Computed values

Ag$_{8}$BiGa$_{7}$O$_{16}$ (C2/m) / r2SCANh / theoretical band gap including spin-orbit coupling: 1.97 eV / calculated density: 7.51 g/cc / energy above the lowest-energy combination of other phases: 53 meV atom⁻¹
Zn16ZrGe8Si7N32 (P1) / r2SCANh / theoretical band gap including spin-orbit coupling: 3.91 eV / calculated density: 5.61 g/cc / energy above the lowest-energy combination of other phases: 23 meV atom⁻¹
Ca$_{8}$Ta$_{11}$PO$_{38}$ (P2) / r2SCANh / theoretical band gap including spin-orbit coupling: 4.09 eV / calculated density: 6.34 g/cc / energy above the lowest-energy combination of other phases: 162 meV atom⁻¹
ordered Sc$_{0.125}$Ga$_{0.875}$N (Cm) / HSE06 / theoretical band gap including spin-orbit coupling: 3.38 eV
La$_{15}$BiGa$_{16}$O$_{48}$ (R32) / HSE06 / theoretical band gap including spin-orbit coupling: 4.25 eV / calculated density: 7.39 g/cc / energy above the lowest-energy combination of other phases: 27 meV atom⁻¹
Lu31BiO32(O2)16 (Cm) / HSE06 / theoretical band gap including spin-orbit coupling: 4.46 eV
Mg$_{8}$Cd$_{15}$SnS$_{24}$ (P1) / r2SCANh / theoretical band gap including spin-orbit coupling: 1.76 eV / calculated density: 3.89 g/cc / energy above the lowest-energy combination of other phases: 30 meV atom⁻¹
YBi$_{7}$Cd$_{16}$Sb$_{8}$O$_{48}$ (R3) / r2SCANh / theoretical band gap including spin-orbit coupling: 3.14 eV / calculated density: 7.77 g/cc / energy above the lowest-energy combination of other phases: 30 meV atom⁻¹
K16Na16TiO3(TeO3)15 (P3) / HSE06 / theoretical band gap including spin-orbit coupling: 4.28 eV
MgHgB4C16N16 (P-3m1) / HSE06+D3 / theoretical band gap including spin-orbit coupling: 6.30 eV / calculated density: 1.87 g/cc / energy above the lowest-energy combination of other phases: 638 meV atom⁻¹
Mg$_{7}$BeGa$_{16}$Si$_{8}$As$_{32}$ (I$\bar{4}$2m) / r2SCANh / theoretical band gap including spin-orbit coupling: 1.69 eV / calculated density: 4.48 g/cc / energy above the lowest-energy combination of other phases: 18 meV atom⁻¹
La$_{20}$Ag$_{3}$AuS$_{32}$ (I$\bar{4}$) / r2SCANh / theoretical band gap including spin-orbit coupling: 2.04 eV / calculated density: 5.40 g/cc / energy above the lowest-energy combination of other phases: 43 meV atom⁻¹
PbCd$_{3}$Zn$_{8}$Te$_{12}$ (P1) / HSEsol / theoretical band gap including spin-orbit coupling: 1.23 eV / calculated density: 5.87 g/cc / energy above the lowest-energy combination of other phases: 48 meV atom⁻¹
InAl$_{7}$Te$_{16}$O$_{44}$ (P1) / r2SCANh / theoretical band gap including spin-orbit coupling: 3.99 eV / calculated density: 5.10 g/cc / energy above the lowest-energy combination of other phases: 9 meV atom⁻¹
Ga$_{24}$SnSi$_{5}$O$_{48}$ (P2/m) / r2SCANh / theoretical band gap including spin-orbit coupling: 4.27 eV / calculated density: 5.46 g/cc / energy above the lowest-energy combination of other phases: 59 meV atom⁻¹
Hg16Cd16O31S (Cm) / r2SCANh / theoretical band gap including spin-orbit coupling: 1.78 eV / calculated density: 8.84 g/cc / energy above the lowest-energy combination of other phases: 75 meV atom⁻¹
Li$_{15}$CuTa$_{16}$O$_{48}$ (P$\bar{1}$) / r2SCANh / theoretical band gap including spin-orbit coupling: 2.20 eV / calculated density: 7.17 g/cc / energy above the lowest-energy combination of other phases: 106 meV atom⁻¹
Cd$_{12}$Zn$_{3}$SnSe$_{16}$ (I$\bar{4}$3m) / HSEsol / theoretical band gap including spin-orbit coupling: 1.06 eV / calculated density: 5.57 g/cc
La$_{16}$Mo$_{7}$O$_{44}$(SeO$_{4}$) (Cm) / HSE06 / theoretical band gap including spin-orbit coupling: 4.96 eV / calculated density: 5.38 g/cc / energy above the lowest-energy combination of other phases: 61 meV atom⁻¹
CaMg$_{15}$Sn$_{16}$O$_{48}$ (R3) / r2SCANh / theoretical band gap including spin-orbit coupling: 4.47 eV / calculated density: 5.64 g/cc / energy above the lowest-energy combination of other phases: 18 meV atom⁻¹
Mg$_{16}$Sn$_{15}$SiAs$_{16}$P$_{16}$ (C2) / HSEsol / theoretical band gap including spin-orbit coupling: 1.74 eV / calculated density: 3.97 g/cc / energy above the lowest-energy combination of other phases: 15 meV atom⁻¹
Mg$_{8}$ScAl$_{15}$Ge$_{8}$N$_{32}$ (I$\bar{4}$) / r2SCANh / theoretical band gap including spin-orbit coupling: 4.74 eV / calculated density: 3.92 g/cc / energy above the lowest-energy combination of other phases: 57 meV atom⁻¹
LuIn$_{3}$Al$_{8}$Sb$_{12}$ (P1) / HSEsol / theoretical band gap including spin-orbit coupling: 1.44 eV / calculated density: 4.94 g/cc / energy above the lowest-energy combination of other phases: 70 meV atom⁻¹
Ag8InAl7O16 (P1) / r2SCANh / theoretical band gap including spin-orbit coupling: 1.84 eV / calculated density: 5.65 g/cc / energy above the lowest-energy combination of other phases: 96 meV atom⁻¹
Cd$_{16}$ZnBe$_{7}$O$_{24}$ (Pm) / r2SCANh / theoretical band gap including spin-orbit coupling: 1.91 eV / calculated density: 6.52 g/cc / energy above the lowest-energy combination of other phases: 88 meV atom⁻¹
Mg$_{7}$Zn$_{16}$SnS$_{24}$ (Pm) / r2SCANh / theoretical band gap including spin-orbit coupling: 2.91 eV / calculated density: 3.49 g/cc / energy above the lowest-energy combination of other phases: 41 meV atom⁻¹
AgCu$_{15}$Ga$_{16}$Te$_{16}$S$_{16}$ (P1) / r2SCANh / theoretical band gap including spin-orbit coupling: 1.54 eV / calculated density: 5.39 g/cc / energy above the lowest-energy combination of other phases: 43 meV atom⁻¹
CdPd$_{7}$Se$_{16}$O$_{40}$ (P$\bar{1}$) / HSE06+D3 / theoretical band gap including spin-orbit coupling: 3.03 eV / calculated density: 4.97 g/cc / energy above the lowest-energy combination of other phases: 8 meV atom⁻¹
La$_{15}$InSi$_{24}$O$_{72}$ (P1) / HSE06 / theoretical band gap including spin-orbit coupling: 5.86 eV
MgCd$_{11}$Zn$_{4}$S$_{16}$ (I$\bar{4}$2m) / r2SCANh / theoretical band gap including spin-orbit coupling: 2.45 eV / calculated density: 4.48 g/cc / energy above the lowest-energy combination of other phases: 16 meV atom⁻¹
Cu$_{10}$Cd$_{3}$Zn$_{2}$Sn$_{5}$S$_{20}$ (C2) / HSE06 / theoretical band gap including spin-orbit coupling: 1.12 eV
HgGeB$_{4}$C$_{16}$N$_{16}$ (P$\bar{3}$m1) / HSE06+D3 / theoretical band gap including spin-orbit coupling: 5.16 eV / calculated density: 1.95 g/cc / energy above the lowest-energy combination of other phases: 715 meV atom⁻¹